Co5GaMoRh (Pmmm, orthorhombic) by PBEsol -> mixing enthalpy with respect to P4/mmm MoRh6Ga and P4/mmm MoCo6Ga 20.45 meV/atom, VRH Poisson's ratio 0.284, longitudinal wave velocity of the polycrystalline aggregate 6.508 km s⁻¹, polycrystalline transverse sound velocity 3.575 km s⁻¹, Debye temperature from elastic constants 526.7 K